Simulation summary

Calculations on Ba2NpCl8 (space group C2/m) with r²SCAN+rVV10 yield a total magnetic moment per atom of 0.3 μ_B/atom. With r²SCAN+U, we obtain for MnZnNa2O4 (space group P2/m, No. 10) a b-axis electron effective mass of 0.98 m_e, an electron effective mass along [101] of 1.9 m_e and an electron effective mass at 3° from [10−1] of 23 m_e. With DFT (r2SCAN), we obtain for Sc6AsSe5 (space group C2/m) a mean Bader charge on scandium atoms of 1.60 e, a mean Bader charge on arsenic atoms of -2.00 e and a mean Bader charge on selenium atoms of -1.52 e. Calculations on MgIrCuZn (space group Pmmm) with DFT (r2SCAN) (remark: metallic, and in good metals electrons carry most of the heat) yield a Pugh's ratio B/G of 2.22, a speed of sound (longitudinal) of 4.78 km/s, a transverse sound velocity of 2.53 km/s, an average sound velocity of 2.83 km/s, a Debye temperature T_D of 352 K and a lower limit of lattice thermal conductivity of 0.95 W/m·K. Calculations on PdRuSc2 (space group P4/mmm, No. 123) with DFT (r2SCAN) yield a compression modulus of 137 GPa. Calculations on pseudobrookite cobalt dititanate with r²SCAN+U yield a C11 of 330 GPa, a C12 of 164 GPa, a C13 of 121 GPa, a C22 of 292 GPa, a C23 of 118 GPa and a C33 of 278 GPa. With DFT (r2SCAN), we obtain for CdHg2 (space group I4/mmm, No. 139) a calculated electronic band gap of 0.0 eV. With DFT (r2SCAN), we obtain for SnGaRhNiLa (space group P4/nmm, No. 129) a formation energy of -0.7 eV per atom.